First-principles data

Formula, Symmetry, Case, Functional, Remark, Result
tetragonal Ga2InGe, P4/mmm, -, OFR2, -, ΔEf 0.20 eV per atom
rhombohedral Al5In2As5P2, R3m, -, r²SCAN, -, ΔEf -0.55 eV per atom
trigonal MoTiS3Te, P3m1, -, rVV10, -, average volume per atom 20.8 Å3/atom
antiperovskite AuCa3N, -, "under uniaxial strain of +2.4% in the [001] direction, other dimensions fixed", GGA-PBEsol, -, calculated E_gap 0.00 eV
AlBNP, Pmm2, -, CHGNet 0.3.0 (machine-learned potential), doubtful: it relaxed to a cell whose proportions differ from the given one's by over 8%, lowest optical-branch frequency at the BZ center (negative for an imaginary mode) -567.0 1/cm
trigonal Cu2Au2YSr, P-3m1, -, GGA-PBEsol, -, "c33 78.66 GPa; c44 22.08 GPa; Drude plasma energy ħω_p averaged over directions 4.636 eV; Drude ħω_p (ab-plane component) 5.205 eV; bare c-axis plasma frequency ωp,c 3.212 eV; (ρλ)_avg over directions 12.47 10⁻¹⁶ Ω m²"
BaTeF6, Fm-3m, -, HSE, -, calculated Eg (direct) 5.670 eV
trigonal Fe2SrO6, P-31m, -, PBEsol+U, not the ground state, net magnetic moment μ 0.67 Bohr magnetons per atom
orthorhombic MgCa4Te5, Immm, under biaxial strain of -1% in the (001) plane, HLE17, -, calculated Eg (direct) 2.468 eV
cubic AlSr3O, Pm-3m, -, SevenNet-l3i5 (machine-learned potential), -, bulk modulus B 39 GPa
tetragonal Ni2RuMo, I-4m2, -, HSE, without LO-TO splitting, top zone-centre optical mode 241 1/cm
hexagonal GaBr2I, P63/mmc, -, HISS, -, calculated E_gap 2.54 eV